First-principles data

The reaction Ru(tmm)(CO)3 → Ru(tmm)(CO)2* + CO* (Ru(tmm)(CO)3 = tricarbonyl(trimethylenemethane)ruthenium) at a full inhibitor layer of trimethylamine (bound by NMe3 → C3H8N* + ½ H2; 3.2 per nm²), less one molecule per cell, on Ru (0001), bare (1.57 nm² cell) was studied in rev-vdW-DF2//r²SCAN+rVV10 (remark: not checked against measurements; the inhibitors move aside, over an unknown barrier), where its reaction energy (from the separated reactants to the adsorbed products) equals -2.49 eV. the reaction BF3* → BF2* + F* on Mo(110) was studied in optB88-vdW//rev-vdW-DF2 (remark: not checked against measurements), where its reaction energy (each species adsorbed separately) equals 0.06 eV.